Calculated properties

We ran r2SCAN+D3(BJ)-ATM on Ru3As2P10 in #1 and found that its mean atomic volume is 16.0 Å^3/atom.

When L12 Ni3In (+2% [110] uniaxial strain) is calculated with hybrid DFT (HSE06), the mean atomic volume is 13.0 Å^3/atom.